With r²SCAN, we obtain for cubic OsAl intermetallic (space group Pm-3m, no. 221) (remark: not checked against measurements) an area-normalized bulk ballistic conductance G_bal/A along [110] at 300 K of 1.36 ×10¹⁵ S/m². With RPBE on rescaled r2SCAN geometries, we obtain for trigonal Ta2N (ditantalum nitride) (space group P-3m1, no. 164) (remark: not checked against measurements) an area-normalized bulk ballistic conductance G_bal/A along [11-20] at 300 K of 0.679 ×10¹⁵ S/m².